## Mg at the Σ13 (510)[001] symmetric tilt grain boundary in fcc Cu, one solute atom per 0.98 nm²
r2SCAN results
remark: this method missed its lab check
segregation energy at the most stable site, relative to a substitutional site in bulk Cu (negative = favorable segregation): -1.03 eV

## Ge at the Cu(111)/TiN(111) coincidence interface with N-terminated TiN, one solute atom per 0.66 nm², with TiN strained -2.4% and -2.4% to fit a 4:3 surface-cell match at 30° rotation
r2SCAN results
remark: not checked against measurements; an idealized interface, with no sites tried inside the TiN
segregation energy at the most stable site, relative to a substitutional site in bulk Cu (negative = favorable segregation): 0.06 eV

## interfacial Ru in the Cu(111)/N-TaN(0001) coincidence interface (N-terminated TaN, WC structure type), Cu-site substitutional solute 2.9 Å off the interface plane, 1 solute per 0.66 nm², 4:3 surface-cell ratio, 30° in-plane rotation, TaN under -0.6% and -0.6% strain
r2SCAN results
remark: not checked against measurements; an idealized interface, with no sites tried inside the TaN
energy change on moving the solute from a substitutional site in bulk Cu to the segregation site: 0.14 eV

## Ge segregant at the coincidence interface between Cu(111) and β-Si3N4(0001), most compressed Cu site substituted (one solute per 0.50 nm²), 9:1 commensurate cells, misorientation 0°, Si3N4 strains -0.3% and -0.3%
r2SCAN results
remark: not checked against measurements; an idealized interface, with no sites tried inside the Si3N4
energy change on moving the solute from a substitutional site in bulk Cu to the segregation site: -0.03 eV